Calculated properties

| Compound | Space group | Functional | Result |
|---|---|---|---|
| SrZnCo(PO4)2 | P-1 | r²SCAN+U shifted to the HSE06 gap | optical absorption edge at 1 μm⁻¹ (direct transitions only) 4.73 eV; calculated offset of the absorption onset above the band gap 0.02 eV; optical absorption edge at 10 μm⁻¹ (direct transitions only) 6.92 eV; α at 589 nm (direct transitions only) 0.00 per μm; ideal PCE at 0.5 μm absorber thickness (direct transitions only) 0.0 % |
| Rb3Mg2CdF9 | P-3m1 | r2SCAN | E_form -3.3 eV atom⁻¹ |
| Y5MgAu4 | P4/mmm | r2SCAN | mean atomic volume 24 Å^3/atom |
| Li2CdO2 | P-3m1 | HSE06 | calculated direct gap E_g^dir 3.91 eV; calculated band gap with SOC 3.61 eV |
| FePdP6 | C2/m | r2SCAN | real part of the dielectric constant at a wavelength of 633 nm 22; imaginary part of the dielectric function at 633 nm 15 |
| Y2Pd4Al3 | Cmce | r2SCAN | Y 4d PDOS at E_F (states/eV/Y atom) 0.78; Pd 4d PDOS at E_F (states/eV/Pd atom) 0.21; Al 3p PDOS at E_F (states/eV/Al atom) 0.46 |
| SrBiO2(NO3) | Cm | r2SCAN | K_0 48 GPa |
| Ni2IrSe4 | Imma | r2SCAN | d_NN(Ni–Se) 2.31 Å; d_NN(Ir–Se) 2.47 Å |
| Ca2VIr3 | P63/mmc | r2SCAN | energy width ΔE of the hyperbolic window 0.00 eV; interband ε_2 averaged over 800–2500 nm 40 |
| RbCeSn2Br8 | P-1 | r²SCAN+U | density-of-states mass of conduction electrons 11 m0; effective density of states in the conduction band at room temperature 9.6e+20 cm⁻³; gap to the next-higher conduction band in the same spin channel 0.00 eV; energy offset to the CBM of the other spin channel 0.78 eV; effective hole mass for density of states calculations 19 m0; effective density of states in the valence band at room temperature 2e+21 cm⁻³ |
| HfTiAsP | P-6m2 | r2SCAN | E_form -1.3 eV atom⁻¹ |
| NaAcPdO3 | Immm | r2SCAN | energy above the convex hull 34 meV per atom; cohesive energy of the solid 4.99 eV atom⁻¹; mass density 7.98 g/cm³; formation energy per atom including spin-orbit coupling -2.116 eV atom⁻¹ |
| V5Ir4Pt | P4/mmm | r2SCAN | V 3d PDOS at E_F (states/eV/V atom) 1.30; Ir 5d PDOS at E_F (states/eV/Ir atom) 0.48; Pt 5d PDOS at E_F (states/eV/Pt atom) 0.22 |
| MgP | P4_2/mnm | r2SCAN | energy separation ΔE to the next valence band 0.00 eV |
| C24H10Cl4N2 | C2/c | r²SCAN+rVV10 | d_NN(C–H) 1.08 Å; d_NN(C–N) 1.16 Å; nearest-neighbour spacing d(C–C) 1.36 Å; d_NN(C–Cl) 1.70 Å |
| Hf2Nb2Pd | I4/mmm | r2SCAN | L* value 81; color coordinate a* 0.00; b* 2; CIELAB chroma C* 2 |